| compound | space group | system | functional | remark | result |
|---|---|---|---|---|---|
| tetragonal La₂ZnIn (1 1 0) surface | P4/mmm | 5.3 Å film | GGA-PBEsol | doubtful: the cells may differ in a second way, such as a distortion that only some of them made, so their differences needn't come from the stated change | E_vac − EF 3.00 eV |
| trigonal Mn₂NiO₈ | P-3 | 2D sheet, 2 layers | HISS | - | VBM depth below vacuum 9.41 eV |
| cubic IrSn₂ (3 1 1) surface | Fm-3m | 9.6 Å film | GGA-PBEsol | - | surface energy σ 1.30 J/m2 |
| tetragonal CaPt₂GeSi (1 0 0) surface | P4/nmm | 8.5 Å film | vdW-DF3-opt2 | - | density of states within about 0.2 eV of the Fermi energy 0.565 states/eV per atom |
| rhombohedral La₂Zr₃Zn₂ | R3m | - | GGA-PBEsol | - | enthalpy of formation -0.08 eV per atom |
| orthorhombic Mg₂SSe | Pmmn | - | r²SCAN | - | volume 18.9 A^3/atom |
| Cu | Fm-3m | V substituting for Cu, 1 in 27 | r²SCAN | - | cell length a 3.592 Å; doped-site bond distance d_avg, averaged over the 12 nearest neighbours 2.559 Å; volume change per atom 1.451 % |
| monoclinic Sn₃TeSe₃ | P2₁/m | point defect Se_{Sn}× (next to 4 Se and 2 Te), 28-atom cell | GGA-PBEsol | - | density of states within about 0.4 eV of the Fermi energy 0.403 states/eV per atom |
| tetragonal IrCo₂Pt (1 0 0) surface | P4/nmm | 7.4 Å film | MS-PBEl | doubtful: it includes the strain energy of another functional's geometry | surface energy σ 2.35 J/m2 |
| monoclinic Ge₆TeSe₅ (0 1 0) surface | Cm | 5.9 Å film | GGA-PBEsol | - | theoretical lowest direct bandgap 0.750 eV |
| InGa5N3As3 | P3m1 | C substituting for N (site 1 of 3), 1 in 12 | MS1 | - | largest local spin magnetic moment μ_spin 0.091 Bohr magnetons |
| triclinic CsRbHg₃Sn₂S₈ | P1 | - | MACE-MPA-0 (machine-learned potential) | doubtful: it relaxed to a cell whose proportions differ from the given one's by over 8% | bulk elastic modulus 8 GPa |
| hexagonal platinum ditelluride (PtTe₂) | P6₃mc | 2D sheet, 3 layers | HISS+SOC | - | density of states within about 0.2 eV of the Fermi energy 0.195 states/eV per atom |
| In5Ga3As3Sb5 | Cm | - | r2SCAN+D3(BJ)-ATM | - | theoretical E_LUMO − E_HOMO 0.000 eV |
| HgSnBi2 | Fm-3m | (110) surface, 8.1 Å film | HISS+SOC | doubtful: it includes the strain energy of another functional's geometry | surface energy σ 0.22 J/m2 |
| orthorhombic chromium selenide bromide (CrSeBr) | Pmmn | - | r2SCAN+rVV10 | - | volume 23.6 A^3/atom |
| cubic TaNbMoRh | F-43m | point defect V_{Rh}×, 32-atom cell | GGA-PBEsol | - | density of states within about 0.4 eV of the Fermi energy 0.836 states/eV per atom |
| monoclinic ZrV₂Te₆ | C2/m | 2D sheet, 1 layer | HSE06+D3(BJ) | doubtful: the cells may differ in a second way, such as a distortion that only some of them made, so their differences needn't come from the stated change | density of states within about 0.2 eV of the Fermi energy 0.251 states/eV per atom; spin polarisation near the Fermi level 27.45 %; largest local spin magnetic moment μ_spin 1.956 Bohr magnetons |
| vanadium dioxide(R) | - | - | PBEsol+U | - | density of states within about 0.4 eV of the Fermi energy 0.521 states/eV per atom; spin polarisation near the Fermi level 100 %; largest local spin magnetic moment μ_spin 1.157 Bohr magnetons |
| orthorhombic Hg₆ZnCd₅Se₄Te₈ | Fmm2 | - | GGA-PBEsol | - | energy of mixing ΔE_mix (reference states: Hg₃Zn₃Se₂Te₄ and Hg₃Cd₃Se₂Te₄, both in space group Pmm2) 0.212 meV per atom |
| tetragonal Pd₂CuSn | P4/mmm | point defect Sn_{Cu}×, 32-atom cell | GGA-PBEsol | - | density of states within about 0.4 eV of the Fermi energy 0.442 states/eV per atom |
| HfTiRh6 | P4/mmm | neutral Hf vacancy, 32-atom cell | HISS | - | density of states within about 0.4 eV of the Fermi energy 0.601 states/eV per atom |
| V₂GaC MAX phase (11-20) surface | - | 7.3 Å film | GAM | - | density of states within about 0.2 eV of the Fermi energy 0.712 states/eV per atom |
| Mg2YIn3 | Cmmm | (100) surface, 6.8 Å film | MS0 | doubtful | density of states within about 0.2 eV of the Fermi energy 0.584 states/eV per atom |